DFT results

triclinic Na₃Lu₃Te₂O₁₂ [No. 1] by a learned potential, which relaxed it where DFT didn't -> volume, as a learned potential alone relaxes it 12.22 Å³ per atom, formation energy, as a learned potential alone relaxes it -2.529 eV per atom, energy above rivals, as a learned potential alone relaxes it 7 meV per atom
K2MgSiS4 [I-42m] by DD-r2SCANH -> theoretical band gap 6.0 eV
Cs2RbAs7 [P1] by HSE06 under pressure (with r2SCAN's cells and pressures) -> HSE06 gap's slope with the logarithm of the volume 1.15 eV, least direct HSE06 gap's slope with the logarithm of the volume 1.15 eV
LuHfNbO6 [P1] by r²SCAN -> volume 12 Å³ per atom